DFT results

1. trigonal CaMgCo2Si2 (No. 164), external pressure of 9 GPa: PET-OMat-S (machine-learned potential) atomic volume 14.8 Å³ per atom